Computed values

Ni-decorated Σ3(111)/[1-10] coherent twin GB in fcc-Rh, Rh-site substitution, solute areal density 1.33 nm⁻²
functional: DFT (r2SCAN)
shortest Ni-Rh distance: 2.66 Å
Bader charge of the Ni solute: 0.28 e
expansion normal to the boundary, relative to the clean one: -0.02 Å